DFT results

r2SCAN meta-GGA gives an O atom (bonded to 1 In, 1 Ga and 1 Zn at 1.85 to 2.15 Å) in amorphous InGaZnO4 cooled from the melt at 270 K/ps (non-defective cell, melt-quench realization 5) (remark: such values missed their lab check; a learned potential made the glass) a ¹⁷O quadrupole coupling constant (C_Q) of 4.50 MHz and a η (EFG) of 0.10.